First-principles data

When an O atom (bonded to 2 In and 1 Zn; 2.69 Å from the defect) at interstitial H (charge -1; as H on metal; nearest metals In at 1.8 Å, Zn at 2.0 Å, Zn at 2.4 Å, Zn at 2.5 Å and In at 3.2 Å) in low-density amorphous structure of InGaZnO4 at 5.24 grams per cubic centimetre is calculated with HSE06 on r2SCAN geometries (remark: such values missed their lab check; a learned potential made the glass; usually not the lowest form at this charge), the C_Q(¹⁷O) is 5.47 MHz.